Calculated properties

BaSi2-type barium digermanide, (001) facet, top layer Ba, then 2 Ge; r2SCAN meta-GGA; directionally averaged tensile surface stress: 0.3 N/m
Ti₃VC₄ (Cmmm), (110) facet, top layer a half-occupied layer of Ti, then 2 C; r2SCAN meta-GGA; directionally averaged tensile surface stress: 0.2 N/m
bismuth tungstate (Pca2₁), point defect F_O, 4a site (0.07, 0.14, 0.61), most favorable growth conditions for the defect; r²SCAN with HSE06 band edges; formation energy in the +1 charge state with the Fermi level at the valence band maximum: -2.53 eV
Fe₄CoAl₂ (R3̄m), point defect Vac_Fe⁰, Fe-rich chemical potential, lattice site 6c, frac. coords. [0, 0, 0.43]; r2SCAN meta-GGA; defect formation energy: 1.20 eV
beta-GaS (P63/mmc), As on S's site, in the growth that favours it most; r²SCAN+rVV10 with HSE06 band edges; formation energy in the 0 charge state with the Fermi level at the valence band maximum: 1.43 eV; formation energy in the -1 charge state with the Fermi level at the valence band maximum: 1.98 eV
RbGaCr₂O₈ (C2/m), point defect F_O, 4i site at (0.32, 0, 0.88); HSE06 hybrid DFT; ε(0/+1) − E_v: 1.88 eV; E_c − ε(0/+1): 1.88 eV
Pt3Ge0.75Al0.25 (I4/mcm), random alloy; r2SCAN meta-GGA (remark: The cell didn't keep the structure that is given, since the atoms of one kind of site moved 0.17 Å together, so its values are those of a distorted form); alloy formation energy relative to the end members: -6.9 meV atom⁻¹; Ω (regular solution model): -0.148 eV per shared site; density: 17.66 g/cm³; excess volume relative to Vegard's law: 0.4 %
c-boron arsenide, Vac_As-Si_As; r2SCAN meta-GGA (remark: Si_As–v_As(-1) can rearrange into a lower defect; Si_As–v_As(-2) can rearrange into a lower defect); ε(-2/-1) − E_v: 1.34 eV
Ba2AgSi3 (Fddd), (010) surface, ending in half a plane of Ba over AgSi2; r2SCAN meta-GGA; change in distance of the outermost Ba atoms from the slab midplane on relaxation: -0.04 Å
monoclinic Ta₆S, (201̄) facet, top layer 2 Ta, then 2 Ta and Ta; r2SCAN meta-GGA; directionally averaged tensile surface stress: 1.4 N/m
Pr₂Pd₂In (P4/mbm), (100) facet, top layer Pd, then Pr; r2SCAN meta-GGA; work function Φ: 3.47 eV
Mg₂ZnO₃ (Cmc2₁), point defect Li_Zn, in the growth regime where the defect forms most readily; r²SCAN with HSE06 band edges (remark: further charges may be stable); formation energy in the 0 charge state with the Fermi level at the valence band maximum: 1.55 eV; formation energy in the -1 charge state with the Fermi level at the valence band maximum: 3.05 eV